DFT results

| compound | system | theory | remark | surface-normal component of the infrared intensity per cell [km/mol] |
|---|---|---|---|---|
| α-cristobalite SiO2(101) surface with 4.9 single silanol groups per nm² | band of the Si-O stretch of O bonded to Mg and Si (one mode per cell) at the reacting site after the step Mg-O-H* + HfCl4 → Mg-O-HfCl3* + HCl (earlier: MgCp2 binds at O-H and loses Cp as CpH, then H2O replaces the grafted group's Cp with OH, releasing CpH), cell area 1.6 nm² | r2SCAN+rVV10 | not checked against measurements; the product may have lower forms | 150 |
| Si(100)-(2×1), with one H on each dimer atom | band of the scissor of CH2 bonded to C and Si (one mode per cell) at the reacting site after the step Si-H* + Si(nPr)Cl3 → Si-Si(nPr)Cl2* + HCl, 1.2 nm² cell | PBEsol | not checked against measurements; the product may have lower forms | 1.0 |
| amorphous InGaZnO4 with 6.9 OH per nm² | band of the skeletal bend at SiH2 bonded to N and O (mixed with the skeletal bend at N bonded to two C and Si; N-Si stretch of SiH2 bonded to N and O; one mode per cell) at the reacting site before the step O-H* + O-SiH2(NEt2)* → (O)2SiH2* + HNEt2 (earlier: SiH2(NEt2)2 binds at O-H and loses NEt2 as HNEt2), 1.2 nm² cell | r2SCAN+rVV10 | not checked against measurements; one small patch, and a learned potential made the glass | 0.4 |
| hydroxylated monoclinic HfO2(-111), with 2.3 terminal OH and 2.3 bridging OH per nm² | band of the C-H stretch of CH2 bonded to Al and C (the lower in wavenumber of 2 such; one mode per cell) at the reacting site after the step O-H* + AlEt3 → O-AlEt2* + C2H6, 1.3 nm² cell | r2SCAN+rVV10 | not checked against measurements; the product may have lower forms | 17 |
| β-Si3N4(0001) with 6.0 NH2/nm² and 6.0 NH/nm² | band of the rock of NH2 bonded to Si (the lower in wavenumber of 2 such; one mode per cell) at the reacting site after the step N-MoF5* + NH3 → N-MoF4(NH2)* + HF (earlier: MoF6 binds at N-H and loses F as HF; one surface proton had also moved), cell area 1.5 nm² | rev-vdW-DF2 | not checked against measurements; the product may have lower forms | 1.2 |
| Ru(0001) with no preadsorbed species | band of the symmetric Ru-O stretch of O bonded to two Ru (one mode per cell) at the reacting site after the step RuO4 → RuO3* + O*, cell area 1.0 nm² | r2SCAN+rVV10 | not checked against measurements; the product may have lower forms | 5.9 |